Simulation summary

When a (100) slab of Ag2S in Cmcm (9.2 Å slab) is calculated with PBE, the E_surf is 0.14 J/m2. When a (010) slab of In2GaN2As in Imm2 (3.7 Å slab) is calculated with r2SCAN (remark: doubtful: it includes the strain energy of another functional's geometry), the E_surf is 0.64 J/m2. We ran PET-OMat-S (machine-learned potential) on a (10-10) slab of TaSiC2 in P63mc (5.5 Å slab) and found that its E_surf is 1.73 J/m2. We ran PBE on a (110) slab of MoGeSi in I4mm (11.5 Å slab) (remark: doubtful: it includes the strain energy of another functional's geometry) and found that its E_surf is 1.91 J/m2. When a (100) slab of W3GeSi5 in Fmm2 (4.6 Å slab) is calculated with r²SCAN+SOC (remark: doubtful: it includes the strain energy of another functional's geometry), the E_surf is 2.21 J/m2. When a (010) slab of monoclinic NaOH (8.4 Å slab) is calculated with PBEsol, the E_surf is 0.42 J/m2. We ran r2SCAN on a (100) slab of Sr2HfZrO6 in I4/m (5.8 Å slab) (remark: doubtful: it includes the strain energy of another functional's geometry) and found that its E_surf is 1.17 J/m2. When a (001) slab of MgZn2O3 in Immm (18.0 Å slab) is calculated with rigid-ion Morse (force field), the E_surf is 1.98 J/m2. When the (110) surface of ScAuGe in F-43m (4.4 Å film) is calculated with PET-OMat-S (machine-learned potential), the E_surf is 1.19 J/m2. When a (100) slab of AuTlSe2 in I-4m2 (9.2 Å slab) is calculated with LDA (remark: doubtful: it includes the strain energy of another functional's geometry), the E_surf is 0.18 J/m2. When the (11-20) surface of PtPb in P63/mmc (4.3 Å film) is calculated with PBE (remark: doubtful: it includes the strain energy of another functional's geometry), the E_surf is 0.51 J/m2. When a (11-20) slab of MoN in P63/mmc (4.3 Å slab) is calculated with PET-OMat-S (machine-learned potential), the E_surf is 2.14 J/m2.